Simulation summary

[DFT (PBEsol)] PbSSeSn in P21/m, (010)-oriented surface, 4.2 Å film: computed band-gap energy = 1.3 eV
[HISS+SOC] C8La in P6/mmm, (10-11)-oriented surface, 6.3 Å film: computed band-gap energy = 0.0 eV
[HSE06 hybrid DFT] Sb3ScSe4Te2, two-dimensional (2D) nanosheet: computed band-gap energy = 1.3 eV
[DFT-LDA] WC-type HfS, (11-20)-oriented surface, 6.7 Å film: computed band-gap energy = 0.0 eV
[HSE06 hybrid DFT] Au3Cu in I4/mmm, (100)-oriented surface, 5.9 Å film: computed band-gap energy = 0.0 eV [measured: bulk Au3Cu (ordered L1_2, Pm-3m): band gap 0 eV (metallic, no gap)]
[TM] Sc3Pd2Cu in P4/mmm: computed band-gap energy = 0.0 eV
[optB86b-vdW] Ag3Pd in P63/mmc, (10-11)-oriented surface, 10.1 Å film: computed band-gap energy = 0.0 eV
[DFT (PBEsol)] MgHf3Ti2Ni6 in Immm: computed band-gap energy = 0.0 eV